Calculated properties

Compound & System & Functional & Remark & Shortest bond from adsorbate N to surface Ir [Å] & Longest N-H bond length within the adsorbate [Å] & N-N bond length within the adsorbate [Å] \\
\hline
NH2NH on the (111) surface of iridium precovered with 7.8 chlorine atoms per nm² & in-plane cell area 1.03 nm² & rev-vdW-DF2 & the search may have missed a lower arrangement of the layer & 2.09 & 1.05 & 1.43 \\